{"formula": "CrB-type RhTh", "xc": "r2SCAN", "shear modulus G [GPa]": 22, "Young's modulus of elasticity [GPa]": 63}
{"formula": "PrRuSi", "sg": "P4/nmm", "xc": "PBE", "shear modulus G [GPa]": 48, "Young's modulus of elasticity [GPa]": 119}
{"formula": "hexagonal Ag2Cl6U", "sg": "No. 174", "xc": "r²SCAN+rVV10", "shear modulus G [GPa]": 15, "Young's modulus of elasticity [GPa]": 40}
{"formula": "tetragonal As2Ru2Sr", "sg": "No. 139", "xc": "r²SCAN+rVV10", "shear modulus G [GPa]": 46, "Young's modulus of elasticity [GPa]": 118}
{"formula": "tetragonal CrF6Rb2V", "sg": "No. 139", "xc": "r²SCAN+U", "shear modulus G [GPa]": 34, "Young's modulus of elasticity [GPa]": 86}
{"formula": "monoclinic GeNaO5Ta", "sg": "No. 15", "xc": "r2SCAN", "shear modulus G [GPa]": 52.9, "Young's modulus of elasticity [GPa]": 133}
{"formula": "K2Mg(CO3)2", "sg": "R-3m", "xc": "r²SCAN+rVV10", "shear modulus G [GPa]": 26.6, "Young's modulus of elasticity [GPa]": 70.8}
{"formula": "VIr8", "sg": "I4/mmm", "xc": "PBE", "shear modulus G [GPa]": 209, "Young's modulus of elasticity [GPa]": 519}
{"formula": "orthorhombic AuNaS", "sg": "No. 67", "xc": "r²SCAN+rVV10", "shear modulus G [GPa]": 9, "Young's modulus of elasticity [GPa]": 26}
{"formula": "trigonal Be4TiV", "sg": "No. 164", "xc": "r2SCAN", "shear modulus G [GPa]": 130, "Young's modulus of elasticity [GPa]": 296}
{"formula": "tetragonal BaMn2P2", "sg": "No. 139", "xc": "r²SCAN+rVV10", "shear modulus G [GPa]": 39, "Young's modulus of elasticity [GPa]": 95}
{"formula": "Y2ScC4S", "sg": "Imm2", "xc": "r2SCAN", "shear modulus G [GPa]": 55, "Young's modulus of elasticity [GPa]": 143}
{"formula": "monoclinic CrRh2Te4", "sg": "No. 12", "xc": "r2SCAN", "shear modulus G [GPa]": 35, "Young's modulus of elasticity [GPa]": 90}
{"formula": "orthorhombic CoFeRe2Si2", "sg": "No. 40", "xc": "r2SCAN", "shear modulus G [GPa]": 182.2, "Young's modulus of elasticity [GPa]": 460}
{"formula": "triclinic N4Nb3O2Rb", "sg": "No. 2", "xc": "r²SCAN+rVV10", "shear modulus G [GPa]": 32, "Young's modulus of elasticity [GPa]": 83}
{"formula": "Al(HF2)F2", "sg": "P21/c", "xc": "r2SCAN", "shear modulus G [GPa]": 32, "Young's modulus of elasticity [GPa]": 71}
{"formula": "cubic NaPtZn2", "sg": "No. 225", "xc": "r2SCAN", "shear modulus G [GPa]": 30, "Young's modulus of elasticity [GPa]": 81}
{"formula": "orthorhombic AlCGdRu2", "sg": "No. 63", "xc": "r2SCAN", "shear modulus G [GPa]": 57, "Young's modulus of elasticity [GPa]": 153}
{"formula": "hexagonal B4MnYb", "sg": "No. 191", "xc": "r2SCAN", "shear modulus G [GPa]": 172.6, "Young's modulus of elasticity [GPa]": 389}
{"formula": "orthorhombic AlMoO4", "sg": "No. 65", "xc": "r²SCAN+U", "shear modulus G [GPa]": 129.7}
{"formula": "tetragonal O3TiV2", "sg": "No. 123", "xc": "r2SCAN", "shear modulus G [GPa]": 136, "Young's modulus of elasticity [GPa]": 339}
{"formula": "tetragonal CdTi4Zn", "sg": "No. 123", "case": "no spin", "xc": "r2SCAN", "shear modulus G [GPa]": 46, "Young's modulus of elasticity [GPa]": 119}
{"formula": "orthorhombic GeNa2Se3", "sg": "No. 36", "xc": "r²SCAN+rVV10", "shear modulus G [GPa]": 7, "Young's modulus of elasticity [GPa]": 20}
{"formula": "orthorhombic Cr5O9Sr4", "sg": "No. 65", "xc": "r²SCAN+rVV10", "shear modulus G [GPa]": 78, "Young's modulus of elasticity [GPa]": 193}